Calculated properties

Calculations on a Fe interstitial (Fe_i) in β-trisilicon tetranitride (P63/m) (charge -2, spin 1, about Cs symmetry, nucleus: Fe with 4 Si at 2.29 to 2.42 Å and 3 N at 2.37 to 2.45 Å, part of the defect and with the most spin) with HSE06 yield a spin density integrated over the atom's Voronoi cell of 2.431 electrons, a N_s↑ − N_s↓ in the atom's PAW sphere of 0.048 electrons, a p-orbital spin population in the atom's PAW sphere of -0.008 electrons and a d contribution to the site's PAW-sphere spin magnetisation of 2.310 electrons.

Calculations on a Zr vacancy (VZr) in zircon-type ZrSiO4 (charge -3, spin 1/2, about Cs symmetry, nucleus: Si with 4 O at 1.58 to 1.66 Å, 3.24 Å from the atom with the most spin) with HSE06 (remark: this charge is never the stable one; the state is in doubt) yield a spin density integrated over the atom's Voronoi cell of 0.000 electrons.

Calculations on a La dopant on a Zr site (LaZr) in HfZrO4 (hafnium zirconate) (Pc) (polar orthorhombic phase, Hf and Zr in alternate (001) planes, charge +1, spin 1, about C1 symmetry, nucleus: Hf with 7 O at 2.02 to 2.31 Å, 5.14 Å from the atom with the most spin) with DD-PBE0 on HSE06 geometries (remark: a lower, rearranged state exists; the defect's images may have set the spin's place) yield a spin density integrated over the atom's Voronoi cell of -0.011 electrons.

With r2SCAN on HSE06 geometries, we obtain for Te on Si's site in diamond cubic Si (Fd-3m) (charge +1, spin 1/2, about Td symmetry, nucleus: Si with 3 Si at 2.34 Å and 1 Te at 2.65 Å, with the most spin, mean of 4 alike) (remark: probably depends on the cell's size; sensitive to the k-mesh) a spin density integrated over the atom's Voronoi cell of 0.090 electrons.

Calculations on the N–vacancy complex (NC–VSi) in 4H-carborundum (4H polytype, charge -2, spin 1/2, on the hexagonal site of C and the quasi-cubic site of Si, about C1 symmetry, nucleus: Si with 4 C at 1.84 to 1.90 Å, 1.84 Å from the atom with the most spin) with PBEsol on HSE06 geometries yield a spin density integrated over the atom's Voronoi cell of 0.018 electrons.

With DD-PBE0 on HSE06 geometries, we obtain for Fe on Hf's site in monoclinic HfO2 (P21/c) (charge 0, spin 2, about C1 symmetry, nucleus: Fe with 6 O at 1.82 to 2.26 Å, part of the defect and with the most spin) (remark: the ground state is unsure) a spin density integrated over the atom's Voronoi cell of 3.717 electrons.

With r2SCAN on HSE06 geometries, we obtain for a Cr dopant on a Si site (CrSi) in alpha-quartz silicon(IV) oxide (charge 0, spin 1, about C2 symmetry, nucleus: Si with 4 O at 1.61 to 1.62 Å, 3.13 Å from the atom with the most spin, mean of 2 alike, the lower in isotropic coupling's size of 2 such) a spin density integrated over the atom's Voronoi cell of 0.005 electrons.

Calculations on a F dopant on an O site (FO) in rutile (titanium(IV) oxide) (charge 0, spin 1/2, about Cs symmetry, nucleus: Ti with 6 O at 1.88 to 2.01 Å, 2.84 Å from the atom with the most spin) with DD-PBE0 on HSE06 geometries yield a spin density integrated over the atom's Voronoi cell of 0.148 electrons.

Calculations on the vacancy–vacancy complex (VGe–VSi) in zinc-blende SiGe (an ordered alloy, charge -1, spin 1/2, about C1 symmetry, nucleus: Ge with 4 Si at 2.41 to 2.60 Å, 5.32 Å from the atom with the most spin) with r2SCAN on HSE06 geometries (remark: the ground state is unsure; sensitive to the k-mesh) yield a spin density integrated over the atom's Voronoi cell of 0.032 electrons.

Calculations on the vacancy–vacancy complex (VO–VSi) in zircon-type hafnium(IV) silicate (charge -1, spin 1/2, about C1 symmetry, nucleus: Hf with 8 O at 2.05 to 2.27 Å, 2.05 Å from the atom with the most spin) with DD-PBE0 on HSE06 geometries (remark: this charge is never the stable one) yield a spin density integrated over the atom's Voronoi cell of -0.004 electrons.

Calculations on a Fe interstitial (Fe_i) in α-aluminum(III) oxide (R-3c) (charge 0, spin 1, about S6 symmetry, nucleus: Fe with 2 Al at 2.13 Å and 6 O at 2.13 Å, part of the defect and with the most spin) with DD-PBE0 on HSE06 geometries yield a spin density integrated over the atom's Voronoi cell of 1.978 electrons.

Calculations on a N vacancy (VN) in sinoite (disilicon dinitride oxide) (charge +2, spin 1/2, about C1 symmetry, nucleus: Si with 1 O at 1.59 Å and 2 N at 1.69 to 1.70 Å, with the most spin) with DD-PBE0 on HSE06 geometries (remark: this charge is never the stable one) yield a spin density integrated over the atom's Voronoi cell of 0.361 electrons.

With PBEsol on HSE06 geometries, we obtain for a Fe dopant on an In site (FeIn) in c-diindium trioxide (charge +2, spin 3/2, on the In site with 6 O at a mean 2.18 Å, about S6 symmetry, nucleus: Fe with 6 O at 1.91 Å, part of the defect and with the most spin) a spin density integrated over the atom's Voronoi cell of 2.418 electrons.